Calculated properties

compound	symmetry	system	method	result	observed
Ba2Li7	C2/m	no spin	r2SCAN+rVV10	formation energy from the elements 0.0 eV per atom	-
In3Se2S2	R-3m	-	r2SCAN+rVV10	shear modulus G 19 GPa; modulus of elasticity 50 GPa	-
Al4Fe3Mn	P4/mmm	-	r2SCAN	mean atomic volume 13 Å³/atom	-
Mg2BaO3	Cmc21	-	HSE06	smallest vertical energy difference, up to 5 eV, between the electron band and the next band near the conduction band edge in HSE06 0.47 eV	-
CdMg2SeS2	Cmc21	C at an interstitial site (C_i)	the study of a defect (r2SCAN+rVV10, against HSE06's band edges)	defect formation enthalpy at mid-gap E_F under the growth conditions most favourable to the defect 5.17 eV; interstitial E_f at E_F = E_g/2 (elemental chemical potential) 5.17 eV	-
CdS	P63mc	-	r2SCAN+rVV10	density 4.79 g cm⁻³; E_hull (compound itself excluded from the hull) -394 meV per atom; cohesive energy per atom 2.99 eV per atom	CdS (hexagonal, P63mc): density 4.82 g/cm³ (298 K); CdS (phase not stated): cohesive energy 132 kcal/mol (four-coordinate structure)
TlPdTb	P-62m	-	r2SCAN	formation energy from the elements -0.7 eV per atom	-
ZnCd4O5	R3m	-	r2SCAN	formation energy from the elements -1.2 eV per atom	-
pseudowollastonite-type SrGeO3	C2/c	-	r2SCAN	elongation of the equilibrium crystal shape 1.41; flatness of the equilibrium crystal shape 1.1; fractional area of the dominant set of symmetry-equivalent faces on the Wulff polyhedron 26 %; weighted surface energy of the Wulff shape 0.769 J m-2; energy of formation for a particle 5 nanometres in size -2.413 eV per atom; ECS sphericity 0.89	-
Hg3ZnTe4	I-42m	(001) surface	r2SCAN	IP 5.3 eV	-
(1-21)-oriented Ga8Ag7NaSe8S8 surface	P1	-	r2SCAN	E_surf 0.4 J m-2	-
orthorhombic zinc germanium dinitride	-	elements: metals	r2SCAN	formation energy E_f of the most favorable swap defect between two different elements 1.96 eV	-